DFT results

MnSr3N3 (P6_3/m), spins alternating (0001) planes
functional: r²SCAN
average volume per atom: 19.2 Å³/atom